DFT results

ZrSnSe₂S₂ (Pm, no. 6), 1/1 superlattice | PBE+D3(BJ) | average distance from S to its 3 nearest neighbors 2.595 Å | average distance from Se to its 3 nearest neighbors 2.715 Å
PtPdTe2S2 (Pm) | PBE+D3(BJ) | average distance from S to its 3 nearest neighbors 2.501 Å
Sn₂Ge₂TeSSe₂ (Pm, no. 6), 1/1 superlattice | rev-vdW-DF2 | average distance from S to its 3 nearest neighbors 2.687 Å | average distance from Te to its 3 nearest neighbors 2.786 Å
SnSSe (C2/m, no. 12) | PBE+D3(BJ) | average distance from S to its 3 nearest neighbors 2.597 Å